Co2Au10InSn3 (Cm)
functional: PET-OMat-S (machine-learned potential)
remark: doubtful: the cell and its end members may not have kept one structure
excess enthalpy over a mechanical mixture of Pm CoAu5In2 and Pm CoAu5Sn2: 14.24 meV/atom

CoAu5InSn (Pm)
functional: PET-OMat-S (machine-learned potential)
remark: doubtful: the cell and its end members may not have kept one structure
excess enthalpy over a mechanical mixture of Pm CoAu5In2 and Pm CoAu5Sn2: 9.845 meV/atom